Calculated properties

reaction Mo(PhMe)* + O* → Mo(cyclo[C(CH2)CHCHCHCHCH])* + OH* on Mo(110); optB88-vdW//rev-vdW-DF2 (remark: this method puts whole depositions too far uphill); ΔE_rxn (species adsorbed separately) 0.47 eV
amorphous Si3N4, surface groups: 4.3 NH2/nm² + 4.3 NH/nm², reaction [C2H3O2]* + Hf(MeCp)2Me(OMe) → Me* + [C2H3O2]Hf(MeCp)2(OMe) (Hf(MeCp)2Me(OMe) = methoxo(methyl)bis(methylcyclopentadienyl)hafnium) at a full inhibitor layer of acetic acid (bound by AcOH + NH2* → C2H3O2* + NH3; 4.3 per nm²), lateral cell area: 1.16 nm²; optB88-vdW//r2SCAN+rVV10 (remark: not checked against measurements; its edge-sharing tetrahedra may be unusually reactive; one patch of a glass that a learned potential made; the slab has a lower form); adsorbed-product state energy with respect to the isolated reactants -0.67 eV
CCCHO* dissociation to CCCO* + H* at the (111) surface of copper; r2SCAN+rVV10//rev-vdW-DF2 (remark: not checked against measurements); ΔE_rxn (species adsorbed separately) 0.38 eV
the reaction CH3CHCH3* → CH3CCH3* + H* on N/Ti-terminated TiN(100); r2SCAN+rVV10//rev-vdW-DF2 (remark: not checked against measurements); ΔE_rxn (species adsorbed separately) 1.44 eV
the reaction Al(C2H5)3* + CoCl2* → Al(C2H5)3Cl* + CoCl* on Al/Co-terminated CoAl(110); rev-vdW-DF2 (remark: this method puts whole depositions too far uphill; the program warned about an electronic state); ΔE_rxn (species adsorbed separately) -0.14 eV
reaction Ru(MeCp)* + O* → Ru(cyclo[C(CH2)CHCHCHCH])* + OH* on Ru(0001); r2SCAN+rVV10//rev-vdW-DF2 (remark: this method puts whole depositions too far uphill); ΔE_rxn (species adsorbed separately) 0.60 eV
the reaction Rh(MeCp)(chd)* + H* → Rh(chd)* + MeCpH* on Rh(111), MeCpH: 1-methylcyclopentadiene, chd: 1,3-cyclohexadiene; rev-vdW-DF2 (remark: this method puts whole depositions too far uphill); ΔE_rxn (species adsorbed separately) -1.54 eV
H-passivated Si(100)-2×1 with each dimer atom bonded to one H, reaction Si-H* + MoCl5 → Si-MoCl4* + HCl at a full inhibitor layer of butylphosphonic acid (bound by BuPO3H2 + H* → PC4H10O3* + H2; 5.1 per nm²), less one molecule per cell,, lateral cell area: 1.18 nm²; HSE06-D3(BJ)//r2SCAN+rVV10 (remark: not checked against measurements); adsorbed-product state energy with respect to the isolated reactants 1.97 eV